isolated Sn adatom on single-layer MoTe₂, adsorption only, no surface reaction by GGA-PBEsol (remark: the same calculation in r2SCAN+rVV10 missed its lab check; the program warned about an electronic state) → binding energy against the free atom (positive if bound) 1.27 eV
Mg/RuO₂(110) (single adatom, bare surface), adsorption only, no surface reaction by GGA-PBEsol (remark: the same calculation in r2SCAN+rVV10 missed its lab check; the slab's magnetism may be an artefact) → binding energy against the free atom (positive if bound) 3.01 eV
single Nb adatom on hydroxylated monoclinic HfO2(-111), with 2.3 terminal OH and 2.3 bridging OH per nm², adsorption only, no surface reaction by r2SCAN+rVV10 (remark: this method missed its lab check) → binding energy against the free atom (positive if bound) 2.79 eV
single Mg atom adsorbed on clean orthorhombic NiSi(010) (Pnma axes, b shortest), adsorption only, no surface reaction by RPBE (remark: the same calculation in r2SCAN+rVV10 missed its lab check; the thin slab distorts; the surface is metastable, as it has a lower form) → binding energy against the free atom (positive if bound) 2.00 eV
isolated Zn adatom on single-layer WS₂, adsorption only, no surface reaction by HSE06+D3(BJ)//r2SCAN+rVV10 (remark: the same calculation in r2SCAN+rVV10 missed its lab check) → binding energy against the free atom (positive if bound) 0.39 eV
a single Sn adatom on θ-TaN(0001), with a full layer of NH in the places of the next N, unreacted with the surface by RPBE (remark: the same calculation in r2SCAN+rVV10 missed its lab check; an idealized termination) → binding energy against the free atom (positive if bound) 1.82 eV
a single Al adatom on bare rutile TiO2(110), unreacted with the surface by r2SCAN+rVV10 (remark: this method missed its lab check; an atom lies within the surface; the intact adatom is only metastable; depends on the slab's thickness) → binding energy against the free atom (positive if bound) 5.04 eV
one manganese atom adsorbed on the bare (0001) face of β-phase Si₃N₄, adsorption only, no surface reaction by GGA-PBEsol (remark: the same calculation in r2SCAN+rVV10 missed its lab check; the surface is metastable, as it has a lower form) → binding energy against the free atom (positive if bound) 4.79 eV